Computed values

amorphous HfO2 film on amorphous In3GaZn2O8, O atom (bonded to 1 H at 1.01 Å, 1 Zn at 1.99 Å and 2 In at 2.21 to 2.29 Å; bonded to the added H; 4.0 Å into the amorphous In3GaZn2O8 from the interface) at interstitial H (charge +1; 3.2 Å into the amorphous In3GaZn2O8 from the interface) in a stack
functional: HSE06 ΔSCF
remark: atoms' shifts narrowly missed their lab check; one small model of the interface
O 1s core-level shift relative to the same atom in the defect-free structure: 2.00 eV

amorphous HfO2 film on amorphous InGaZn4O7, O atom (bonded to 1 Zn at 1.99 Å and 3 In at 2.13 to 2.40 Å; 4.7 Å from the defect's centre; 4.4 Å into the amorphous InGaZn4O7 from the interface) at an O vacancy with added NH (charge 0; 1.2 Å into the amorphous InGaZn4O7 from the interface) in a stack
functional: r2SCAN ΔSCF on HSE06 geometries
remark: atoms' shifts narrowly missed their lab check; one small model of the interface
O 1s core-level shift relative to the same atom in the defect-free structure: 0.06 eV

amorphous In-Ga-Zn oxide (In:Ga:Zn = 1:4:1), O atom (neighbours Ga at 1.86 Å (which has 5 O), Ga at 1.86 Å (3 O); 3.15 Å from the defect) at an O vacancy (charge 0; the missing O was bonded to 3 Ga; nearest metals Ga at 1.5 Å, Ga at 1.7 Å, Ga at 2.5 Å, Ga at 3.3 Å and Ga at 3.5 Å)
functional: HSE06 ΔSCF on r2SCAN geometries
remark: not checked against measurements; a learned potential made the glass
O 1s core-level binding energy shift relative to the O average in the defect-free film: -0.62 eV

In-Ga-O in the amorphous phase (In:Ga at. ratio 1:5), O atom (neighbours Ga at 1.88 Å (which has 4 O), Ga at 1.88 Å (4 O), Ga at 1.94 Å (4 O)), defect-free quenched configuration #5
functional: LAK ΔSCF on r2SCAN geometries
remark: not checked against measurements; a learned potential made the glass
O 1s core-level binding energy shift relative to the O average in the defect-free film: 0.52 eV

amorphous Al2O3 film on amorphous InGaZn4O7, added O atom (bonded to 2 Al at 1.78 to 1.84 Å and 1 In at 2.12 Å; 0.3 Å into the amorphous Al2O3 from the interface) at interstitial O (charge -2; 0.3 Å into the amorphous Al2O3 from the interface) in a stack
functional: r2SCAN ΔSCF on HSE06 geometries
remark: atoms' shifts narrowly missed their lab check; one small model of the interface; includes a wider rearrangement of the stack; atoms move off their sites
O 1s binding energy shift relative to the average inside the defect-free amorphous Al2O3: -0.36 eV

B4 ZnO, complex formed by a substitutional silver impurity at the zinc site and a substitutional indium impurity at the zinc site, charge 0, atom: O with 2 Zn at 1.94 Å, 1 In at 2.03 Å and 1 Ag at 2.37 Å, 2.0 Å from the defect
functional: PBEsol ΔSCF on r2SCAN geometries
remark: such values missed their lab check
ΔBE(O 1s) vs. defect-free bulk: -0.23 eV